Simulation summary

Calculations on Sc4Si3GeO14 (P1) with SevenNet-0 (machine-learned potential) yield a ΔHf of -3.04 eV atom⁻¹.

Calculations on Cs2SnHg2Te4 (C2/m) with LDA yield a ΔHf of -0.55 eV atom⁻¹.